Calculated properties

O-site vacancy at the (100)-plane 180° domain wall in Pca2₁ orthorhombic HfO$_2$, with the tetragonal pattern reversed and the polar layers in register, charge 0, defect at (0.25, 0.75, 0.25) of the non-polar parent's cell, 3-fold O site, one defect per 51 Å² of wall
functional: r2SCAN on r2SCAN+rVV10 geometries
remark: not checked against measurements; the wall slides freely from some places
defect binding energy at the domain wall, where positive values favor binding: 0.338 eV

yttrium-doped ZrO$_2$, antipolar orthorhombic phase (Pbca), 6.25% of cation sites doped, 1.56% of oxygen sites vacant as compensation, ε$_{xx}$ = ε$_{yy}$ = -2% referred to the polar phase's (001) plane, this phase's own lowest-energy orientation, one SQS realization, Zr$_{30}$Y$_2$O$_{63}$
functional: r2SCAN+rVV10
V per cation: 34.00 Å³
in-plane film stress, averaged over the two in-plane directions (tensile > 0): -0.1 GPa

isolated system of one neutral silicon atom and one neutral zinc atom, lowest state identified, atoms colliding head-on, vs. initial relative kinetic energy
functional: scalar-relativistic PBE0
remark: not checked against measurements
distance of closest approach r$_0$ at E = 1000 eV: 0.4663 Å
distance of closest approach r$_0$ at E = 3000 eV: 0.3115 Å

ordered Hf$_{0.5}$Zr$_{0.5}$O$_2$ (Pc), lanthanum atom occupying a hafnium lattice site, polar orthorhombic phase, Hf and Zr in alternate (001) planes, charge +1, spin 1, about C1 symmetry, nucleus: Hf with 7 O at 2.01 to 2.24 Å, 2.2 Å from the atom with the most spin
functional: HSE06
remark: a lower, rearranged state exists; the defect's images may have set the spin's place
local spin population from Voronoi analysis: -0.018 electrons
PAW-sphere s spin population of the atom: -0.001 electrons
PAW-sphere p spin population of the atom: -0.001 electrons
integrated d spin density inside the atomic PAW sphere: -0.018 electrons